Calculated properties

compound & case & theory & remark & E$_{B}$(O 1s) (adsorbate-free surface E$_{vac}$ = 0, calibrated to one experimental line) [eV] & O 1s CLS relative to the substrate component [eV] & initial-state contribution to the O 1s core-level shift relative to the substrate peak [eV] & relaxation contribution to the O 1s chemical shift with respect to the substrate peak [eV] \\
\hline
bare, unpassivated (001) surface of the monoclinic polymorph of HfO$_{2}$ & surface O atom (bonded to H and 2 Hf; level with the adsorbate-free surface's top heavy atom) beside reacted hexafluoroacetylacetone (enol) (split into C5HF6O2 (on Hf and O) and H (on O)), surface coverage 0.95 nm⁻² & r2SCAN ΔSCF on r2SCAN+rVV10 geometries & its lab check passed, but had no case like this; the surface is metastable, as it has a lower form; other products may be lower & 537.66 & 1.62 & 0.54 & 1.08 \\